ωB97X-D3(BJ) gives gaseous Sb(NH2)2⁻ (singlet, anion of: diamidoantimony) a distance from the antimony centre to a ligand nitrogen atom of 2.106 Å and a θ(N–Sb–N) of 100 deg. PBE0-D3(BJ) predicts that gaseous Sb(NMe2) (remark: a ground state's spin is unsure) has a d(Sb-N), centre to ligand of 2.015 Å, an IAO atomic charge at the Sb centre of 0.26 e and a Bader charge of the central Sb atom of 0.47 e.